compound & space group & case & method & remark & net spin moment of the cell [μB] & largest spin moment on one atom [μB] \\
\hline
MnSe & I-4m2, tetragonal & aluminum substitutional on manganese, 1-in-16 replacement & DFT-LDA & doubtful: the moment doesn't fit the electron count, so bands are partly filled on this k-mesh & 4.372 & 4.522 \\
Ruddlesden-Popper Ba2ZrO4 & I4/mmm & Ga substituting for Zr, 1 in 5 & r²SCAN & - & 1 & 0.121 \\